Computed values

Crystal & Case & Theory & Remark & Harmonic vibrational frequency [cm^-1] \\
\hline
hydroxylated (101) face of α-cristobalite SiO2 with 4.9 OH nm⁻² present as single silanols & band of the bend of OH bonded to In (mixed with the torsion of OH bonded to Si; the lower in wavenumber of 2 such; one mode per cell) at the reacting site after the step In-O-H* + HfCl4 → In-O-HfCl3* + HCl (earlier: InMe3 binds at O-H and loses Me as CH4, then H2O replaces the grafted group's Me with OH, releasing CH4 (twice)), A_cell = 1.6 nm² & GGA-PBEsol & such values missed their lab check in r2SCAN+rVV10; another conformer than in r2SCAN+rVV10; the product may have lower forms & 793 \\